Compound  Symmetry  System  Theory  Remark  Young's modulus (at small strain) [GPa]
CeO₂  #225  fluorite-type structure, in tension along [110], other stresses relaxed  r2SCAN  -  173
InAs  #216  in tension along [111], other stresses relaxed  r2SCAN  -  94
TaN  Fm-3m  in tension along [110], other stresses relaxed  r2SCAN  in r2SCAN the structure is unstable, or nearly so, even before it's strained  163
ZnO  #186  wurtzite structure, in tension along [2-1-10], other stresses relaxed  r2SCAN  -  120
AlN  #186  wurtzite structure, in compression along [10-10], other stresses relaxed  r2SCAN  -  351
CoSi₂  #225  fluorite-type structure, in tension along [110], other stresses relaxed  r2SCAN  -  219
LiTaO₃  #161  LiNbO3-type structure, in tension along [2-1-13], other stresses relaxed  r2SCAN  -  243
C  P63/mmc  graphitic structure, in tension along [10-10], other stresses relaxed  r²SCAN+rVV10  -  1077
CdTe  F-43m  in tension along [111], other stresses relaxed  r2SCAN  -  52
Ge  #227  in compression along [110], other stresses relaxed  r2SCAN  -  135
Si  Fd-3m  in compression along [111], other stresses relaxed  r2SCAN  -  193
CaF2  Fm-3m  fluorite-type structure, in tension along [100], other stresses relaxed  r2SCAN  -  151